First-principles data

* MoF<sub>6</sub>* → MoF<sub>5</sub>* + F* on Mo(110) precovered with 5.3 NH/nm², 1.12 nm² cell: RPBE//rev-vdW-DF2 (remark: the layer rearranges into a higher form than its reference, and a lower one may exist; DFT didn't follow the whole path; the saddle is mainly another motion than the bond's breaking) reaction barrier measured from the adsorbed reactant 0.15 eV
* bare beta-Si<sub>3</sub>N<sub>4</sub> (0001), band of the N-C stretch of CH3 bonded to N (mixed with the C-C stretch of CH3 bonded to C; skeletal bend at Si bonded to four N; the lower in wavenumber of 2 such; one mode per cell) at the reacting site after the step Hf(NEtMe)4 → Hf(NEtMe)3* + NEtMe*, 1.5 nm² cell: PBEsol (remark: such values missed their lab check in r2SCAN+rVV10; the product may have lower forms) ν̃_harm 993 cm⁻¹
* gas-phase reaction YCl3(PH3) → YCl3 + PH3: r2SCAN-D4//PBE0-D3(BJ) (remark: not checked against measurements) bond dissociation enthalpy at 298 K 81.7 kJ/mol
* tetragonal (P42/nmc) Hf<sub>0.5</sub>Zr<sub>0.5</sub>O<sub>2</sub> doped with Mg on 3.12% of the cation sites, with compensating vacancies on 1.56% and uncompensated vacancies on 3.12% of the O sites, stress-free, one quasi-random Zr16Hf15MgO61 cell: r²SCAN (remark: not checked against measurements; the tetragonal cell is distorted, and is tetragonal only on average) minimum pseudocubic lattice parameter 5.080 Å, middle pseudocubic lattice parameter 5.091 Å, largest of the three pseudocubic cell lengths 5.173 Å
* gas-phase ion-pair formation e⁻ + 1-C4H8 → CH3CH2CHCH⁺ (rearranged) + H⁻ + e⁻, parent molecule: 1-butene: CCSD(T)//ωB97X-D3(BJ) (remark: not checked against measurements) 0 K thermochemical threshold energy 11.24 eV
* reaction Ta((CH3)3CNH)(NH)* + H* → Ta(NH)* + (CH3)3CNH2* on N-terminated ε-TaN(10-11): harmonic transition-state theory on rev-vdW-DF2 (remark: this method missed its lab check on barriers; the saddle is only one stage's, and another may be higher; DFT didn't follow the whole path) base-10 logarithm of the per-site forward rate constant in s⁻¹ at 200 °C and unit coverages -17.1, base-10 logarithm of the per-site forward rate constant in s⁻¹ at 300 °C and unit coverages -11.7, base-10 logarithm of the per-site forward rate constant in s⁻¹ at 400 °C and unit coverages -7.8, lg(k<sub>rev</sub>/s⁻¹) at 300 °C, site-normalised, unit coverages -1.0
* vanadium carbide in Fm-3m, No. 225, bound H–vacancy pair, with the vacancy on the C site,, H next to 6 V: r2SCAN+rVV10 on rescaled r2SCAN geometries (remark: not checked against measurements; run without spin, though r2SCAN would give the crystal moments) binding energy E<sub>b</sub> between the vacancy and the H interstitial (zero-point vibrations omitted, positive if binding is favourable) 1.84 eV, trapping energy of interstitial hydrogen at the vacancy (positive if trapping is favourable, including r2SCAN zero-point energy) 1.98 eV
* amorphous HfO2 with 6.7 OH per nm², Hf atom (in Cl2HHfO; bonded to O and 2 Cl, and to 2 O of the surface) of the adsorbed product of the step O-HfCl3* + H2O → O-HfCl2(OH)* + HCl (earlier: HfCl4 binds at O-H and loses Cl as HCl), coverage 0.84 per nm²: r2SCAN+rVV10 (remark: one small patch, and a learned potential made the glass; the product may have lower forms) r(Hf-O) 2.14 Å, d<sub>min</sub>(Hf–Cl) 2.37 Å, d<sub>max</sub>(Hf–Cl) 2.43 Å, shortest adsorbate–surface Hf–O distance 1.87 Å, maximum Hf–O bond distance to the substrate 2.08 Å, height h above the top non-H atom of the adsorbate-free slab 0.1 Å
* a-Si<sub>4</sub>O<sub>5</sub>N<sub>2</sub>, reaction Si-N + HF → Si-F + H-N of one molecule with one Si-N bond, at one 1.62 Å bond picked for a low transition state, with the attacked Si bonded to 3 N and 1 O, and the leaving N to 2 Si at an angle of 142° to the bond: r2SCAN+rVV10 (remark: this method missed its lab check on reaction energies; a learned potential made the glass; the attacked bond doesn't fully break) Δ<sub>r</sub>E relative to the infinitely separated molecule and glass, negative if exoergic -2.08 eV
* InGaZnO4 in P2/m, N on O's site, Ga and Zn ordered in rows, charge 0, spin 1/2, on the O site with 2 Ga and 2 Zn at a mean 2.03 Å, about Cs symmetry, nucleus: O with 2 Ga at 1.88 to 2.20 Å and 2 Zn at 1.97 to 1.98 Å, 2.77 Å from the atom with the most spin, mean of 2 alike: HSE06 atomic p spin population ρ<sub>p</sub> (PAW sphere) 0.029 electrons
* Hf(CH3)2Cp2 adsorbed on Hf/N-terminated HfN(100): optB88-vdW//rev-vdW-DF2 (remark: the same calculation in rev-vdW-DF2 missed its lab check; the program warned about an electronic state) E<sub>ads</sub> (negative if bound) -1.24 eV, ΔE<sub>f</sub> (vs. Hf(s), CH<sub>4</sub>(g), H<sub>2</sub>(g)) 9.53 eV
* AlN:P (wurtzite, 4.17% of anion sites substituted), stress-free, Al48P2N46 cell: HSE06 (remark: the same calculation in r2SCAN+rVV10 missed its lab check) piezoelectric coupling coefficient k<sub>t</sub>^2 6.8 %
* the reaction Si2H6* → SiH3SiH2* + H* on Si-terminated tetragonal MoSi2(112) precovered with 16.9 Si per nm², 1.24 nm² cell: RPBE//rev-vdW-DF2 (remark: the layer has a lower arrangement that the search missed; the surface itself rearranges; counts from the reactant's rearranged layer) TS energy vs. gas-phase reactant 0.73 eV
* the reaction H2* → 2 H* on Si-terminated CoSi2(111) precovered with 13.5 Si per nm², 1.12 nm² cell: optB88-vdW//rev-vdW-DF2 (remark: the same calculation in rev-vdW-DF2 missed its lab check on clean surfaces' barriers; the saddle has no imaginary mode on a rigid slab) reaction barrier measured from the adsorbed reactant 0.77 eV, E<sub>a</sub> of the reverse step, with the products adsorbed apart as the reference 1.50 eV, TS energy vs. gas-phase reactant 0.68 eV
* an adlayer of NH on Si-terminated NiSi2(111), 1.15 nm² cell: rev-vdW-DF2 (remark: not checked against measurements; the surface itself rearranges; lies above a mixture of thinner and denser layers in rev-vdW-DF2) ΔE<sub>f</sub> per adsorbate at 5.2 nm^-2 vs. NH<sub>3</sub>(g) and H<sub>2</sub>(g), mean 0.10 eV, ΔE<sub>f</sub> per adsorbate at 7.8 nm^-2 vs. NH<sub>3</sub>(g) and H<sub>2</sub>(g), mean 0.07 eV
* gaseous SeI3, name: selenium triiodide: r2SCAN-D4//ωB97X-D3(BJ) (remark: not checked against measurements; probably a little low, as the bonds to iodine come out too short) vertical electron affinity EA_v 2.89 eV, negative-ion vertical detachment energy 3.71 eV
* gas-phase reaction Hf(NEt2)4 → Hf(NHEt)(NEt2)3 + C2H4: ωB97M-V//PBE0-D3(BJ) (remark: not checked against measurements) ΔH‡_298K for a single step 263.8 kJ/mol, one-step Gibbs energy of the transition state relative to the reactants at 298 K and 1 bar 268 kJ/mol, one-step Gibbs energy of the transition state relative to the reactants at 500 K and 1 bar 270 kJ/mol, one-step Gibbs energy of the transition state relative to the reactants at 700 K and 1 bar 271 kJ/mol
* reaction Ti(N(CH3)2)4(g) + 3 SiH3Cl(g) → TiSi2(s) + SiHCl3(g) + 4 CH3NCH2(g) + 6 H2(g): CCSD(T) with measured sublimation enthalpies and rev-vdW-DF2's formation energy of the solid heat of reaction at 298 K (ΔH) 3.55 eV
* Ba3Rh4Ge16 in I4/mmm, r2SCAN structure: r2SCAN with spin–orbit coupling + Boltzmann transport with a constant mean free path (remark: not checked against measurements) three-axis average of the transverse orbital MR at a field-mean free path product of 100 T nm 7.5 %, three-axis average of the transverse orbital MR at a field-mean free path product of 1000 T nm 160 %, three-axis-averaged longitudinal orbital magnetoresistance at Bλ = 100 T·nm 2.9 %, three-axis-averaged longitudinal orbital magnetoresistance at Bλ = 1000 T·nm 35 %
* gas-phase dissociative ionization e⁻ + Ni(NMe2) → Ni⁺ + NMe2 + 2 e⁻: ωB97M-V//ωB97X-D3(BJ) (remark: not checked against measurements; the double hybrid and the other functionals disagree) 0 K thermochemical threshold energy 9.75 eV
* bare Ru(0001) surface, RuO4 adsorbed on a full inhibitor layer of 2,2,6,6-tetramethyl-3,5-heptanedione (enol) (bound by Hthd → C11H19O2* + ½ H2; 1.9 per nm²), less one molecule per cell,, 1.57 nm² cell: transition-state theory on optB88-vdW//r2SCAN+rVV10 (remark: not checked against measurements; the adsorbed precursor has a lower state, perhaps behind a barrier; with estimated vibrations) Arrhenius activation energy E<sub>a</sub>,des for desorption of the intact molecule, T = 250 °C 4.52 eV, base-10 logarithm of the rate constant for desorption of the intact molecule in s⁻¹ at 150 °C -36.1, base-10 logarithm of the rate constant for desorption of the intact molecule in s⁻¹ at 250 °C -25.8, base-10 logarithm of the rate constant for desorption of the intact molecule in s⁻¹ at 350 °C -18.8
* C<sub>2</sub>H<sub>4</sub> adsorbed on the Co/Si-terminated CoSi(100) surface: optB88-vdW//rev-vdW-DF2 (remark: the same calculation in rev-vdW-DF2 missed its lab check on binding energies) harmonic free energy of adsorption at 10 Pa and 200 °C -0.07 eV, harmonic free energy of adsorption at 10 Pa and 300 °C 0.17 eV, harmonic free energy of adsorption at 10 Pa and 400 °C 0.41 eV
* c-boron nitride, carbon dopant on a nitrogen site, in its lowest form at each charge: HSE06 (remark: not checked against measurements) trace of the relaxation volume tensor for q = -1, E<sub>F</sub> at the VBM 2.1 Å3, defect relaxation volume in charge state -1 at E<sub>F</sub> = E<sub>CBM</sub> 1.6 Å3, strain derivative of the defect formation energy, dE_f/dε, for biaxial tension in the (001) plane, q = -1, E<sub>F</sub> at the VBM -84 meV/%, formation energy strain slope, uniaxial tension ∥ [110], q = -1, E<sub>F</sub> − E<sub>VBM</sub> = 0 -43 meV/%
* gas-phase reaction BCl → B + Cl: r2SCAN-D4//PBE0-D3(BJ) (remark: not checked against measurements) bond dissociation enthalpy at 298 K 511.6 kJ/mol